Computed values

Q: What does r2SCAN meta-GGA give for the (0001) surface of Y3VAl12C12 (P-3m1)?
A: The work function Φ is 2.33 eV.

Task: estimate the r2SCAN meta-GGA result for a (103)-oriented surface of Mn2Pd2Al (I4/mmm).
Answer: work function Φ 4.00 eV

Q: What does r2SCAN meta-GGA give for a (101)-oriented surface of VCrGaN (Pnma)?
A: The work function Φ is 4.00 eV.

Q: What does DFT (PBEsol) give for a (001)-oriented surface of Z-phase CrTaN (P4/nmm) (ISPIN = 1)?
A: The work function Φ is 2.76 eV.

Q: What does r2SCAN meta-GGA give for the (100) surface of Y4MgIrSi2 (I4/mcm)?
A: The work function Φ is 3.58 eV.

Q: What does DFT (PBEsol) give for a (113)-oriented surface of Hf2Ni9Ge (P4/mmm) (ISPIN = 1)?
A: The work function Φ is 4.79 eV.

Q: What does r2SCAN meta-GGA give for a (10-11)-oriented surface of Mn2Fe2Co (R-3m)?
A: The work function Φ is 3.78 eV.

Q: What does r2SCAN meta-GGA give for a (01-12)-oriented surface of LiFe6Ge4 (R-3m)?
A: The work function Φ is 4.16 eV.

Task: estimate the r2SCAN meta-GGA result for the (100) surface of TiVPd2Si2 (P21/m).
Answer: work function Φ 3.73 eV

Q: What does r²SCAN+rVV10 give for a (410)-oriented surface of BaMgSb2 (Pnma)?
A: The work function Φ is 3.60 eV.

Task: estimate the r2SCAN meta-GGA result for a (101)-oriented surface of Mn2Pt2AlSi (P2_1/m).
Answer: work function Φ 4.45 eV

Task: estimate the r2SCAN meta-GGA result for the (112) surface of VW4Si3 (I4/mcm).
Answer: work function Φ 4.35 eV

Task: estimate the r2SCAN meta-GGA result for a (210)-oriented surface of allabogdanite (diiron phosphide) (Pnma).
Answer: work function Φ 4.62 eV

Task: estimate the r2SCAN meta-GGA result for the (102) surface of Y3AlH4 (P4/mmm).
Answer: work function Φ 3.37 eV

Q: What does r²SCAN+rVV10 give for the (0001) surface of FeNb3Se8 (P-3m1)?
A: The work function Φ is 5.31 eV.

Q: What does r2SCAN meta-GGA give for a (211)-oriented surface of TiMnRu2 (Fm-3m)?
A: The work function Φ is 4.07 eV.

Q: What does r2SCAN meta-GGA give for a (21-2)-oriented surface of Mn4IrGa (P2_1/m)?
A: The work function Φ is 4.55 eV.

Q: What does r2SCAN meta-GGA give for a (132)-oriented surface of Mn7Cu2Ga3 (Immm)?
A: The work function Φ is 4.39 eV.

Task: estimate the r2SCAN meta-GGA result for a (101)-oriented surface of Nb5B2N2 (Cmmm).
Answer: work function Φ 3.56 eV

Task: estimate the r2SCAN meta-GGA result for the (104) surface of Ta3W (P4/nmm).
Answer: work function Φ 4.87 eV

Task: estimate the r2SCAN meta-GGA result for a (113)-oriented surface of TiW7 (P4/mmm).
Answer: work function Φ 4.42 eV

Task: estimate the r2SCAN meta-GGA result for the (101) surface of Ti4MnGa3 (P4/mmm).
Answer: work function Φ 4.09 eV

Q: What does r2SCAN meta-GGA give for the (20-25) surface of Nb2VMn3 (R-3m)?
A: The work function Φ is 3.84 eV.

Q: What does r2SCAN meta-GGA give for the (221) surface of Mn3Co (Cmcm)?
A: The work function Φ is 4.58 eV.

Task: estimate the r2SCAN meta-GGA result for the (311) surface of Co3Rh (Fm-3m).
Answer: work function Φ 4.39 eV

Task: estimate the r2SCAN meta-GGA result for a (112)-oriented surface of WMoB (P4/mbm).
Answer: work function Φ 4.02 eV

Task: estimate the r2SCAN meta-GGA result for the (111) surface of Ti3BC2 (Cmcm).
Answer: work function Φ 4.22 eV

Task: estimate the r2SCAN meta-GGA result for a (105)-oriented surface of PbHf2O2 (I4/mmm).
Answer: work function Φ 4.19 eV

Q: What does r2SCAN meta-GGA give for the (311) surface of MnFe2 (Fd-3m)?
A: The work function Φ is 4.15 eV.

Task: estimate the DFT (PBEsol) result for a (111)-oriented surface of dichromium phosphide (Cr2P) (Pnma).
Answer: work function Φ 4.47 eV

Task: estimate the r2SCAN meta-GGA result for a (112)-oriented surface of NbVMn6 (P4/mmm).
Answer: work function Φ 4.38 eV

Q: What does r2SCAN meta-GGA give for a (110)-oriented surface of KNi6O12 (I4/m)?
A: The work function Φ is 5.69 eV.